Calculated properties

Ba2Y0.5Tm0.5RuO6 in Fm-3m, #225, statistically disordered mixed crystal by DFT-r2SCAN -> average magnitude of the spin magnetic moment in the Ru atomic spheres (without 4f moments) 1.56 μ_B, average magnitude of the spin magnetic moment in the O atomic spheres (without 4f moments) 0.11 μ_B
Mg2Ge3O8 in C2/m, #12, Ge-on-Mg antisite (Ge_{Mg}) by r2SCAN with HSE06 band edges (remark: further charges may be stable) -> full width at half maximum of the emission band at 300 K for hole capture at charge 0 0.73 eV
hexagonal perovskite Ba5Ta4O15, Ba monovacancy (V_{Ba}), 1a site at (0, 0, 0) by r2SCAN with HSE06 band edges -> spectral width of the emission at T = 300 K (e⁻ capture, initial q = -1) 0.69 eV
Mn4CoAl5 in P4/mmm, (001) surface, ending in Al over Mn, Al and Co by DFT-r2SCAN -> electron work function 4.22 eV